With r²SCAN, we obtain for Sr3PtZn (P21/m) a N(E$_F$) of 0.83 per eV per atom.
Calculations on Sc$_2$PdPtGa$_4$ (Amm2) with r²SCAN yield a N(E$_F$) of 0.37 per eV per atom.